Computed values

crystal; symmetry; case; functional; remark; principal ²⁹Si hyperfine value (smallest in size) [MHz]; principal ²⁹Si hyperfine value (middle in size) [MHz]; principal ²⁹Si hyperfine value (largest in size) [MHz]
4H-SiC; -; Cl(C)–B(C) pair, 4H polytype, charge +1, spin 1/2, on the hexagonal site of C and the quasi-cubic site of C, about Cs symmetry, nucleus: Si with 3 C at 1.83 to 1.84 Å, 1 Cl at 2.49 Å and 3 Si at 2.61 to 2.62 Å, with the most spin; HSE06; the isotropic part lacks core polarization; -116; -117; -261
diamond cubic Si; Fd-3m; interstitial Rh, charge +1, spin 1, about Td symmetry, nucleus: Si with 4 Si at 2.35 Å, 5.93 Å from the atom with the most spin, mean of 12 alike; HSE06; the isotropic part lacks core polarization; -0.42; -0.47; -1.55